Task: estimate the PBEsol result for geikielite (MgTiO3).
Answer: formation energy -3.03 eV/atom
Experimentally, it has a formation enthalpy of -1572.6 kJ/mol, or -3.2597 eV/atom (298.15 K, solution calorimetry).

Task: estimate the r²SCAN+rVV10 result for SrAlSi in P-6m2, hexagonal.
Answer: formation energy -0.48 eV/atom

Task: estimate the r2SCAN result for BaCuGa in P213, cubic.
Answer: formation energy -0.34 eV/atom

Q: What does r2SCAN give for Zr5BN4 in I4/m, tetragonal?
A: The formation energy is -1.72 eV/atom.

Q: What does r2SCAN give for Be15FeO16 in Cm, monoclinic?
A: The formation energy is -2.82 eV/atom.

Q: What does r2SCAN give for Sr3AlO4F in I4/mcm, tetragonal?
A: The formation energy is -3.36 eV/atom.

Task: estimate the r²SCAN+rVV10 result for Li9Mg3Zn2 in Immm, orthorhombic.
Answer: formation energy -0.04 eV/atom

Task: estimate the r2SCAN result for Pt8Ga7Sn9 in F-43m, cubic (nonmagnetic calculation).
Answer: formation energy -0.53 eV/atom

Task: estimate the r2SCAN result for NaBa3SbO6 in R-3c, rhombohedral.
Answer: formation energy -2.52 eV/atom

Task: estimate the r2SCAN result for CrZr24W7N48 in Cm.
Answer: formation energy -1.41 eV/atom

Q: What does r²SCAN+rVV10 give for MnTiSe4 in P2/m, monoclinic?
A: The formation energy is -0.97 eV/atom.

Task: estimate the r2SCAN result for Y4TeS2 in Cmcm, orthorhombic.
Answer: formation energy -1.71 eV/atom

Q: What does r²SCAN+U give for CuV5O12 in C2?
A: The formation energy is -2.21 eV/atom.

Task: estimate the HSE06+D3 result for HoSeBr in Pmmn, orthorhombic.
Answer: formation energy -2.13 eV/atom

Task: estimate the r2SCAN result for Fe2NiB in I-4, tetragonal.
Answer: formation energy -0.16 eV/atom

Q: What does r2SCAN give for FeBeB in Cmcm, orthorhombic?
A: The formation energy is -0.21 eV/atom.